Calculated properties

Crystal & Case & Functional & Remark & Adsorption energy (negative if bound) [eV] \\
\hline
Cr(CO)₆ on hydroxylated α-quartz SiO₂(0001) with 9.7 geminal (Q2) silanols per nm² & molecularly adsorbed at 0.70 per nm² & r²SCAN+rVV10 & this method missed its lab check & -0.58 \\
H₂O on clean Si(111)-(2×2) with adatoms and rest atoms & molecularly adsorbed at 0.65 per nm² & RPA+rSE@PBEsol//r²SCAN+rVV10 & this method missed its lab check & -0.35 \\